Crystal, Symmetry, Case, Method, Remark, Result
cristobalite-like GeSe2, #122, Ag(Ge), r2SCAN+rVV10, this charge state isn't settled, "shortest Ag–Se separation, defect charge -3 2.61 angstrom; silver displacement from the lattice site in the -3 charge state 0.03 angstrom"
orthorhombic GeSe, -, Ag(Ge), HSE06, -, "shortest Ag–Se separation, defect charge 0 2.73 angstrom; silver displacement from the lattice site in the 0 charge state 0.71 angstrom; shortest Ag–Se separation, defect charge -1 2.75 angstrom; silver displacement from the lattice site in the -1 charge state 0.71 angstrom"